First-principles data

Task: estimate the HSE06 result for a near-interface N dangling bond back-bonded to two Si and one Ga for Si3N4 on polar GaN faces (1.1 Å into the amorphous Si3N4 from interface 1, the Ga face, (0001), of GaN against Si3N4, total charge 0, reaction: N• + H2 → N-H + H) (remark: one path at one site in one model; the released atom ends up bonded, not free; an end point may not be fully relaxed; the path dips below its end; the products have a lower arrangement; not checked against measurements).
Answer: relative energy of the final state (zero: separated neutral dangling bond and H2 gas molecule) 0.80 eV

Task: estimate the HISS result for a Si dangling orbital (•Si≡Ge2Si) in the near-interface region of HfO2/SiO2 on (001)-oriented Si0.75Ge0.25 strained to the Si lattice (0.6 Å into the Si0.75Ge0.25 from interface 4, the lower (001) face of Si0.75Ge0.25 against SiO2, total charge 0, reaction: Si• + H2 → Si-H + H) (remark: one path at one site in one model; the released atom ends up bonded, not free; an end point may not be fully relaxed; the path dips below its end; the same calculation in HSE06 missed its lab check).
Answer: relative energy of the final state (zero: separated neutral dangling bond and H2 gas molecule) 0.96 eV

Task: estimate the RPBE result for near-interface trivalent germanium (two Ge back bonds, one O back bond), Al2O3 on Ge(001) (0.3 Å into the Ge from interface 2, the lower (001) face of Ge against Al2O3, total charge 0, reaction: Ge• + H2 → Ge-H + H) (remark: one path at one site in one model; the released atom ends up bonded, not free; an end point may not be fully relaxed; not checked against measurements).
Answer: relative energy of the final state (zero: separated neutral dangling bond and H2 gas molecule) 1.19 eV and ΔE(∞), reactants and products each at infinite separation 2.06 eV

Q: What does HISS give for a near-interface Si dangling bond with three O back-bonds at SiO2/Si-strained Si0.75Ge0.25(001) (3.6 Å into the amorphous SiO2 from interface 2, total charge 0, reaction: Si• + H2 → Si-H + H) (remark: one path at one site in one model; the products have a lower arrangement; the same calculation in HSE06 missed its lab check)?
A: The relative energy of the final state (zero: separated neutral dangling bond and H2 gas molecule) is 0.24 eV.

Q: What does RPBE give for a Si3≡C• dangling bond near the SiO2/4H-SiC polar-face interfaces, model 4 (0.8 Å into the 4H-SiC from interface 2, the C face, (000-1), of 4H-SiC against SiO2, total charge 0, reaction: C• + H2 → C-H + H) (remark: one path at one site in one model; the products have a lower arrangement; the same calculation in HSE06 missed its lab check)?
A: The relative energy of the final state (zero: separated neutral dangling bond and H2 gas molecule) is 1.07 eV.

Q: What does r²SCAN+rVV10 give for a near-interface N-Ga3 dangling bond for Al2O3 on Al0.25Ga0.75N(0001) (1.0 Å into the Al0.25Ga0.75N from interface 2, the N face, (000-1), of Al0.25Ga0.75N against Al2O3, total charge 0, reaction: N• + H2 → N-H + H) (remark: one path at one site in one model; not checked against measurements)?
A: The relative energy of the final state (zero: separated neutral dangling bond and H2 gas molecule) is -0.14 eV and the ΔE(∞), reactants and products each at infinite separation is -0.15 eV.

Q: What does RPBE give for the O_3≡Ge• center near the Ge(001)/nitrided GeO2 interface (5.1 Å into the amorphous GeO2 from interface 1, total charge 0, reaction: Ge• + H2 → Ge-H + H) (remark: one path at one site in one model; the end was held apart, and is no minimum; not checked against measurements)?
A: The relative energy of the final state (zero: separated neutral dangling bond and H2 gas molecule) is 1.56 eV.

Task: estimate the r²SCAN result for the •Si≡Si3 defect near the SiO2/Si(001) interface in model 3 (0.8 Å into the Si from interface 2, total charge 0, reaction: Si• + H2 → Si-H + H) (remark: one path at one site in one model; the end was held apart, and is no minimum; the same calculation in HSE06 missed its lab check).
Answer: relative energy of the final state (zero: separated neutral dangling bond and H2 gas molecule) 1.33 eV